hexagonal La₂O₃, Al-for-La substitution paired with an Y-for-La substitution, charge +1, spin 1/2, about C1 symmetry, nucleus: La with 7 O at 2.37 to 2.87 Å, 2.58 Å from the atom with the most spin by DD-PBE0 on HSE06 geometries (remark: a lower, rearranged state exists; the isotropic part lacks core polarization) → isotropic ¹³⁹La hyperfine coupling a -16.6 MHz, axial ¹³⁹La hyperfine coupling b (A∥ = a + 2b) -1.48 MHz